Compound  Symmetry  Case  Theory  Remark  Result
CaAlAs  P3m1  -  PET-MAD-S 1.6 (machine-learned potential)  without LO-TO splitting  highest-frequency Γ mode without LO–TO splitting 303 1/cm
SrPbHfTiO6  Pmmm  -  DFT (PBEsol)  -  volume per atom 13.0 Å^3/atom
Al4P3As(11-20)  R3m  5.9 Å film  PBE+D3(BJ)  -  calculated band gap Eg 0.39 eV
SnSi4C3Ge2  P3m1  neutral vacancy on the carbon sublattice (V_C) (site 2 of 3), 30-atom cell  GFN1-xTB (tight binding)  -  electronic DOS in a window of about ±0.4 eV centered on the Fermi energy 0.157 states/eV per atom